DFT results

otherwise Cl-terminated Ge(001)-(2×1), reaction NH3(g) → NH2* + H* (dissociative adsorption) at the two atoms of one dimer (bare Ge and bare Ge), 2.56 nm² surface cell | rev-vdW-DF2//r²SCAN+rVV10 (remark: r2SCAN+rVV10 missed its lab check on barriers) | energy barrier measured from the adsorbed state: 1.81 eV | transition state energy with respect to the isolated reactants: 0.12 eV | reverse activation energy: 0.97 eV
alpha-cristobalite SiO$_2$ (101) surface, single silanol coverage 4.9 /nm², reaction O-VO(OiPr)2* + H → O-VO(OiPr)* + iPrOH (ligand's removal by a hydrogen atom; following O-H* + VO(OiPr)3 → O-VO(OiPr)2* + iPrOH; the grafted V is bonded to one O of the surface), 1.63 nm² surface cell | HSE06-D3(BJ)//r²SCAN+rVV10 (remark: not checked against measurements) | energy barrier measured from the adsorbed state: 0.29 eV | transition state energy with respect to the isolated reactants: 0.27 eV | energy barrier of the reverse surface reaction, from adsorbed products: 2.76 eV | effective energy barrier including the desorption step (largest climb from any state to any later state): 1.10 eV
amorphous La2Si2O7, reaction Si-O + NH3 → Si-NH2 + H-O of one molecule with one Si-O bond, at one 1.64 Å bond picked for a low product, with the attacked Si bonded to 4 O, and the leaving O to 1 Si and 2 La at angles of 86° and 165° to the bond | r²SCAN+rVV10 (remark: barely checked against measurements; a learned potential made the glass; other bonds change too; probably about 0.2 eV too low, to judge by coupled cluster on molecules; the search is unsure in glasses with a metal; includes the molecule's move from another atom, where it may react more easily) | E$_a$ (from the molecule's lowest state next to the bond): 2.80 eV
clean AlSb(110), reaction PH3(g) → PH2* + H* (dissociative adsorption; PH2 goes to the Al atom and H to the Sb atom) at two bonded surface atoms (bare Al and bare Sb), 1.61 nm² cell | rev-vdW-DF2//r²SCAN+rVV10 (remark: r2SCAN+rVV10 missed its lab check on barriers) | energy barrier measured from the adsorbed state: 1.23 eV | transition state energy with respect to the isolated reactants: 0.38 eV | reverse activation energy: 0.53 eV
MgCl$_2$(10$\bar{1}$4), ligand transfer Cl* + CH3COOH → CH3COO* + HCl, which hands CH3COO to a top Mg atom (originally bonded to 5 Cl), 1.56 nm² surface cell | HSE06-D3(BJ)//r²SCAN+rVV10 (remark: r2SCAN+rVV10 missed its lab check on barriers) | energy barrier from the adsorbed state: 0.87 eV | TS energy relative to separated reactants: -0.25 eV | transition-state energy relative to the adsorbed products: 0.01 eV | overall activation barrier including product desorption (maximum energy increase from any state to a subsequent one): 1.17 eV
pristine GaAs(110), etch step *GaF + HF(g) → *GaF-F + H (on 1 As) (HF splitting its H-F bond; once the site has reacted with 1 HF), 1.35 nm² surface cell | HSE06-D3(BJ)//r²SCAN+rVV10 (remark: not checked against measurements; a higher saddle may lie on the way; the saddle covers only a later part of the step) | activation energy E$_a$ with respect to the adsorbed reactant state: 0.90 eV | barrier height relative to the separated reactants: 0.05 eV
bare AlAs(110), reaction As(CH3)3(g) → As(CH3)2* + CH3* (dissociative adsorption; As(CH3)2 goes to the As atom and CH3 to the Al atom) at two bonded surface atoms (bare Al and bare As), 1.36 nm² supercell | r²SCAN+rVV10 (remark: this method missed its lab check on barriers) | reaction barrier with respect to the adsorbed initial state: 2.02 eV | E$_{TS}$ relative to the separated reactants: 0.64 eV | reverse activation energy: 1.81 eV
Nb(110) with a terrace Cl coverage of 3.3 nm⁻², etch step *NbCl3 + *Cl → NbCl4(g) (the Nb is an adatom, and takes Cl from the terrace), 1.23 nm² surface cell | r²SCAN+rVV10 (remark: not checked against measurements; a higher saddle may lie on the way; the saddle may be that of another motion) | kinetic barrier: 0.50 eV | transition-state energy relative to the adsorbed products: 0.31 eV
amorphous Si$_2$N$_2$O with NH$_2$, OH and NH surface densities of 1.7, 3.4 and 3.4 nm⁻², respectively, etch step (*NH)(*O)SiF2 + HF(g) + HF(g) → (*NH)SiF3 + *OH + HF(g) (HF breaking the Si-O back bond, with a second HF as the proton's relay; once the site has reacted with 1 HF), at the Si that loses its 1.62 Å bond, starting from F at 1.58 and 1.60 Å, O at 1.62 Å and N at 1.68 Å, 1.18 nm² surface cell | rev-vdW-DF2//r²SCAN+rVV10 (remark: r2SCAN+rVV10 missed its lab check on barriers; a higher saddle may lie on the way; a proton is already shared or passed in the adsorbed state; its edge-sharing tetrahedra may be unusually reactive; one patch of a glass that a learned potential made; one site of one small amorphous model; the saddle covers only a later part of the step; the surface is metastable, as it has a lower form) | activation energy E$_a$ with respect to the adsorbed reactant state: 1.80 eV
a-Si$_3$N$_4$ surface at coverages of 4.3 nm⁻² for NH$_2$ and 4.3 nm⁻² for NH, etch step (*N)SiF3 + HF(g) + HF(g) → *NH + HF(g) + SiF4(g) (HF breaking the last Si-N back bond, with a second HF as the proton's relay; once the site has reacted with 2 HF), Si center with bond distances of 1.57, 1.58 and 1.59 Å to F and 1.68 Å to N before reaction, 1.68 Å bond cleaved, 1.16 nm² simulation cell | r²SCAN+rVV10 (remark: this method missed its lab check on barriers; a barrierless path may exist; a higher saddle may lie on the way; a proton is already shared or passed in the adsorbed state; its edge-sharing tetrahedra may be unusually reactive; one patch of a glass that a learned potential made; one site of one small amorphous model; the reference surface relaxed to a lower form; the saddle covers only a later part of the step; the surface is metastable, as it has a lower form) | activation energy E$_a$ with respect to the adsorbed reactant state: 1.05 eV
H-covered Si(001)-2×1, reaction Sn (second layer) + Si (top layer) → Sn (top layer) + Si (second layer) (direct exchange between the top two layers; the two bonded atoms swap places directly, with no adatom or vacancy to help), 2.36 nm² cell | HSE06-D3(BJ)//r²SCAN+rVV10 with a ωB97M-V cluster correction (remark: not checked against measurements) | kinetic barrier, largest minimum-to-TS energy rise: 3.45 eV | E$_a$,rev (largest minimum-to-saddle rise): 3.35 eV
amorphous hydrogenated silicon carbide (a-SiC:H) containing 42 at.% hydrogen (Si$_{40}$C$_{44}$H$_{60}$ model), reaction Si-C + CH3OH → Si-OCH3 + H-C of one molecule with one Si-C bond, at the bond giving the lowest saddle point located | PBE0-D3(BJ) on r²SCAN+rVV10 geometries (remark: barely checked against measurements; the glass is a bond-switching model; probably about 0.2 eV too low, to judge by coupled cluster on molecules; the attacked bond doesn't fully break) | E$_a$ (from the molecule's lowest state next to the bond): 1.46 eV
amorphous MgSiO$_3$ network, reaction Mg-O + H2 → Mg-H + H-O of one molecule with one Mg-O bond, for one 2.02 Å Mg–O bond giving a low product, where the attacked Mg has 5 O nearest neighbours and the leaving O has 1 Si and 2 Mg at 91° and 137° to the bond | r²SCAN+rVV10 (remark: barely checked against measurements; a learned potential made the glass; other bonds change too; probably about 0.2 eV too low, to judge by coupled cluster on molecules; the search is unsure in glasses with a metal) | E$_a$ (from the molecule's lowest state next to the bond): 2.19 eV
diamond(001)-2×1 with H on all other surface sites, reaction H(g) + F* → HF(g) (abstraction by a radical) at a surface C atom, H* on an C next to the site, 1.01 nm² cell | RPBE//r²SCAN+rVV10 (remark: r2SCAN+rVV10 missed its lab check on barriers) | energy barrier measured from the adsorbed state: 0.76 eV | transition state energy with respect to the isolated reactants: 0.83 eV | energy barrier of the reverse surface reaction, from adsorbed products: 2.08 eV | effective energy barrier including the desorption step (largest climb from any state to any later state): 0.83 eV
bare Ta(110), reaction SiCl4 → SiCl3* + Cl* (dissociative adsorption), 1.23 nm² cell | rev-vdW-DF2//r²SCAN+rVV10 (remark: r2SCAN+rVV10 missed its lab check on barriers) | energy barrier measured from the adsorbed state: 0.07 eV | transition state energy with respect to the isolated reactants: -0.28 eV | ΔE‡_overall, largest rise from any state to a subsequent one: 0.07 eV
amorphous HfO$_2$ with 6.7 F/nm², ligand transfer F* + Ga(CH3)3 → CH3* + GaF(CH3)2, which hands CH3 to a top Hf atom (originally bonded to 5 F and 1 O), 1.19 nm² surface cell | r²SCAN+rVV10 (remark: this method missed its lab check on barriers; a higher saddle may lie on the way; a lower path may exist; one patch of a glass that a learned potential made; the barrier may be largely the molecule's release from another site; the saddle may be that of another motion; the surface is metastable, as it has a lower form) | energy barrier from the adsorbed state: 1.62 eV | TS energy relative to separated reactants: 0.57 eV | transition-state energy relative to the adsorbed products: 1.23 eV
ScF3(100) at its fivefold site, ligand transfer F* + AlCl2(CH3) → Cl* + AlFCl(CH3), which hands Cl to a top Sc atom (originally bonded to 5 F), 1.62 nm² cell | r²SCAN+rVV10 (remark: this method missed its lab check on barriers; no saddle was found) | energy barrier from the adsorbed state: 2.81 eV
Si(100)(2×1) with two Cl atoms per dimer (one on each Si), etch step (*Si)2(*SiCl)SiCl + H2O(g) + H2O(g) → (*Si)2(*SiCl)Si(OH) + HCl(g) + H2O(g) (H2O replacing Cl, with a second H2O as the proton's relay), 1.18 nm² surface cell | HSE06-D3(BJ)//r²SCAN+rVV10 with a ωB97M-V cluster correction (remark: r2SCAN+rVV10 missed its lab check on barriers) | activation energy relative to the start of the reaction path: 0.36 eV
Ti(0001) with a terrace F coverage of 7.6 nm⁻², etch step *TiF2 + *F → TiF3(g) (the Ti is an adatom, and takes F from the terrace), 1.19 nm² surface cell | r²SCAN+rVV10 (remark: not checked against measurements; a higher saddle may lie on the way; r2SCAN+rVV10's magnetism here may be an artefact) | kinetic barrier: 0.94 eV | transition-state energy relative to the adsorbed products: 0.23 eV
bare α-Al2O3(0001), ligand transfer O* + BF3 → O-BF2* + F*, which hands F to a top Al atom (originally bonded to 3 O), 1.37 nm² cell | RPBE//r²SCAN+rVV10 (remark: not checked against measurements) | energy barrier from the adsorbed state: -0.04 eV | TS energy relative to separated reactants: -0.87 eV | max_(i<j) (E$_j$ − E$_i$) along the reaction path: 0.00 eV
amorphous Ta$_2$O$_5$ network, reaction Ta-O + HCl → Ta-Cl + H-O of one molecule with one Ta-O bond, at the bond giving the lowest saddle point located | rev-vdW-DF2 on r²SCAN+rVV10 geometries (remark: barely checked against measurements; a learned potential made the glass; probably about 0.2 eV too low, to judge by coupled cluster on molecules; the search is unsure in glasses with a metal; the molecule may have easier ways to react; the attacked bond doesn't fully break; a higher saddle may lie on the way) | E$_a$ (from the molecule's lowest state next to the bond): 0.27 eV
bare Co(0001), reaction Pt(MeCp)Me3 → Pt(MeCp)Me2* + Me* (dissociative adsorption), 0.84 nm² cell | r²SCAN+rVV10 (remark: this method missed its lab check on barriers) | energy barrier measured from the adsorbed state: 0.44 eV | transition state energy with respect to the isolated reactants: -0.49 eV | reverse activation energy: 1.56 eV | ΔE‡_overall, largest rise from any state to a subsequent one: 0.44 eV
TiN(111) with a full monolayer of NH in the next-layer N positions, reaction N-H* + ZrCl4 → N-ZrCl3* + HCl (first ligand exchange), 0.93 nm² surface cell | r²SCAN+rVV10 (remark: this method missed its lab check on barriers) | energy barrier measured from the adsorbed state: 0.52 eV | transition state energy with respect to the isolated reactants: -1.13 eV | energy barrier of the reverse surface reaction, from adsorbed products: 0.45 eV | effective energy barrier including the desorption step (largest climb from any state to any later state): 0.52 eV
H-covered 3C-SiC(001)-2×1, reaction AlCH3(g) + H* → AlH(CH3)* (insertion in a surface bond) at a surface Si atom, 1.52 nm² cell | ωB97M-V//r²SCAN+rVV10 (remark: not checked against measurements) | energy barrier measured from the adsorbed state: 1.11 eV | transition state energy with respect to the isolated reactants: 0.71 eV | reverse activation energy: 2.23 eV
hydroxylated hexagonal La2O3(0001), with 10.0 OH per nm², reaction O-H* + O-Ta(NtBu)(NEt2)2* → (O)2Ta(NtBu)(NEt2)* + HNEt2 (later ligand exchange; following O-H* + Ta(NtBu)(NEt2)3 → O-Ta(NtBu)(NEt2)2* + HNEt2; the grafted Ta is bonded to one O and one OH of the surface), 1.20 nm² cell | RPBE//r²SCAN+rVV10 (remark: r2SCAN+rVV10 missed its lab check on barriers; may be largely strain; other bonds change too) | ΔE‡: 0.79 eV | energy barrier of the reverse surface reaction, from adsorbed products: 0.32 eV
otherwise clean (10$\bar{1}$0)-oriented AlN surface, reaction Ga(CH3)2* → GaCH3* + CH3* (decomposition of an adsorbed fragment; the group's CH3 moves to a surface Al atom that is three or more bonds from its site, and its Ga atom bonds to a surface N atom that is two bonds from its site) at two bonded surface atoms (Al-H and N-Ga(CH3)2), 1.23 nm² surface cell | r²SCAN+rVV10 (remark: this method missed its lab check on barriers) | ΔE‡: 0.23 eV | reverse activation energy: 0.26 eV
amorphous ZrSiO4, reaction Zr-O + NH3 → Zr-NH2 + H-O of one molecule with one Zr-O bond, at one 2.19 Å bond picked as typical, with the attacked Zr bonded to 7 O, and the leaving O to 1 Si and 2 Zr at angles of 102° and 105° to the bond | PBE0-D3(BJ) on r²SCAN+rVV10 geometries (remark: barely checked against measurements; a learned potential made the glass; other bonds change too; probably about 0.2 eV too low, to judge by coupled cluster on molecules; the search is unsure in glasses with a metal; includes the molecule's move from another atom, where it may react more easily; leaves out any barrier to the bond's final parting) | E$_a$ (from the molecule's lowest state next to the bond): 1.60 eV
hydrogenated amorphous silicon, with 10% H (modelled as H12Si108), reaction Si-Si + CH3OH → Si-OCH3 + H-Si of one molecule with one Si-Si bond, at one 2.43 Å bond picked for a low product, with the attacked Si bonded to 4 Si, and the leaving Si to 4 Si at angles of 62°, 91° and 119° to the bond | r²SCAN on r²SCAN+rVV10 geometries (remark: barely checked against measurements; a learned potential made the glass; other bonds change too; probably about 0.2 eV too low, to judge by coupled cluster on molecules; next to no barrier is left with zero-point energy; a higher saddle may lie on the way) | E$_a$ (from the molecule's lowest state next to the bond): 0.08 eV
InAs(110) clean surface, reaction H2 → H* + H* (dissociative adsorption), 1.57 nm² surface cell | RPBE//r²SCAN+rVV10 (remark: r2SCAN+rVV10 missed its lab check on barriers) | energy barrier measured from the adsorbed state: 1.55 eV | transition state energy with respect to the isolated reactants: 1.60 eV | reverse activation energy: 0.84 eV | ΔE‡_overall, largest rise from any state to a subsequent one: 1.60 eV
amorphous Ta$_3$N$_5$ network, reaction Ta-N + H2 → Ta-H + H-N of one molecule with one Ta-N bond, at the bond giving the lowest saddle point located | r²SCAN+rVV10 (remark: barely checked against measurements; a learned potential made the glass; probably about 0.2 eV too low, to judge by coupled cluster on molecules; the search is unsure in glasses with a metal; the attacked bond doesn't fully break) | E$_a$ (from the molecule's lowest state next to the bond): 0.24 eV
LaF$_3$(0001), ligand transfer F* + BBr3 → Br* + BFBr2, which hands Br to a top La atom (originally bonded to 9 F), 1.33 nm² surface cell | HSE06-D3(BJ)//r²SCAN+rVV10 (remark: r2SCAN+rVV10 missed its lab check on barriers; a lower path may exist) | energy barrier from the adsorbed state: 0.63 eV | TS energy relative to separated reactants: -0.99 eV | transition-state energy relative to the adsorbed products: 1.42 eV
amorphous In2O3, reaction In-O + H2 → In-H + H-O of one molecule with one In-O bond, at one 2.23 Å bond picked as typical, with the attacked In bonded to 6 O, and the leaving O to 4 In at angles of 101°, 103° and 114° to the bond | r²SCAN on r²SCAN+rVV10 geometries (remark: barely checked against measurements; a learned potential made the glass; other bonds change too; probably about 0.2 eV too low, to judge by coupled cluster on molecules; the search is unsure in glasses with a metal; reducing the cations instead may be far more favourable) | E$_a$ (from the molecule's lowest state next to the bond): 0.56 eV